{"formula": "trigonal CdSe", "sg": "P3_221, #154", "xc": "Boltzmann transport with scattering in proportion to the density of states (r²SCAN's bands fitted to HSE06's, with spin-orbit coupling)", "Seebeck coefficient at 600 K and a hole concentration of 10²¹ cm⁻³ with a scattering rate proportional to the density of states [μV K⁻¹]": 77}
{"formula": "chalcopyrite CdSnP2", "sg": "I-42d", "case": "temperature: 600, bands: hse06, doping: 21", "xc": "Boltzmann transport with scattering in proportion to the density of states (r²SCAN's bands fitted to HSE06's, with spin-orbit coupling)", "Seebeck coefficient at 600 K and a hole concentration of 10²¹ cm⁻³ with a scattering rate proportional to the density of states [μV K⁻¹]": 45}
{"formula": "trigonal Au2GaInO4", "sg": "P-3m1, #164", "case": "temperature: 600, bands: hse06, doping: 21", "xc": "Boltzmann transport with scattering in proportion to the density of states (r²SCAN's bands fitted to HSE06's, with spin-orbit coupling)", "Seebeck coefficient at 600 K and a hole concentration of 10²¹ cm⁻³ with a scattering rate proportional to the density of states [μV K⁻¹]": 103}